Crystal, Symmetry, Functional, N(E) within ~0.4 eV of E_F [states/eV per atom], Voigt–Reuss–Hill shear modulus [GPa], Aggregate Young's modulus Y (VRH) [GPa], Maximum zone-centre phonon frequency ω_max of the modelled cell [cm^-1], Mixing enthalpy with respect to I4/mcm MoSn2 and I4/mcm MoPb2 [meV atom⁻¹], Poisson's ratio (Hill)
Mo2Sn3Pb, Fmm2, HSE06, 0.306, 90.44, 219.8, 223.4, 10.01, 0.215